Simulation summary

Task: estimate the DFT (LDA) result for the (001) surface of TaNb2Mo3 (space group Pmma) (9.6 Å film) (remark: doubtful: it includes the strain energy of another functional's geometry).
Answer: E_surf 3.84 J/m²

Q: What does DFT-PBEsol give for PdCo2Ge2 (space group P4/mbm)?
A: The near-Fermi-level density of states (DOS, window half-width ≈ 0.2 eV) is 0.576 states/eV per atom, the Hill-averaged shear modulus GH is 72.84 GPa, the Young's modulus E in the Hill approximation is 194.8 GPa, the C11 is 301.9 GPa, the C12 is 176.4 GPa and the C13 is 124.5 GPa.

Q: What does HSEsol give for the (1 1 0) surface of Hg₂SeTe (space group I4̄2d, no. 122) (thickness t = 4.5 Å)?
A: The theoretical band gap is 1.88 eV.

Q: What does PBEsol+D3 give for a two-dimensional (2D) nanosheet of InSbSe (space group Pm, no. 6) (2 monolayers)?
A: The hole effective mass (harmonic mean over directions) is 1.710 m_0.

Task: estimate the DFT-HSE06 result for substitutional vanadium on the tin site in SnSiO₄ (space group Cmmm, no. 65) (1-in-4 replacement).
Answer: theoretical largest gap near EF 3.085 eV, theoretical HOMO-LUMO gap 3.085 eV, net magnetic moment of the simulation cell (spin only) 1 Bohr magnetons and maximum local spin moment 0.872 Bohr magnetons

Q: What does DFT-r2SCAN give for substitutional bismuth on the platinum site (site 1 of 3) in PtS (platinum monosulfide) (space group P4₂/m, no. 84) (x_Bi = 6.25%)?
A: The a-axis lattice constant is 6.516 angstrom, the lattice parameter c is 6.665 angstrom, the ⟨dNN⟩ (dopant site, 4-fold coordination) is 2.660 angstrom and the volumetric strain based on volume per atom is 2.779 %.

Task: estimate the DFT-HSE06 result for substitutional ruthenium on the iron site (3-fold site) in Fe₂SnBiO₆ (space group R3, no. 146) (1-in-8 replacement) (remark: not the ground state).
Answer: near-Fermi-level density of states (DOS, window half-width ≈ 0.4 eV) 0.002 states/eV per atom, net magnetic moment of the simulation cell (spin only) 32 Bohr magnetons and maximum local spin moment 4.132 Bohr magnetons

Task: estimate the MACE-MPA-0 (machine-learned potential) result for neutral oxygen in an interstitial position in Sn₂GeSi (space group Cm, no. 8) (24-atom supercell, referenced to the pure elements).
Answer: formation enthalpy -2.25 eV